DFT results

Calculations on gaseous Pt(CO)3(NMe3) (name: tricarbonyl(trimethylamine)platinum) with r²SCAN-D4//ωB97X-D3(BJ) (remark: not checked against measurements) yield a vertical ionization energy of 7.80 eV, an AIE of 7.37 eV, an EA_ad (anion is a loosely bound fragment complex) of 1.33 eV and a VDE of the anion (dissociated into weakly bound fragments) of 1.72 eV.
With PBE0-D3(BJ)//ωB97X-D3(BJ), we obtain for gaseous AlMe2(hmds) (name: (bis(trimethylsilyl)amido)dimethylaluminium) a vertical ionization energy of 8.06 eV.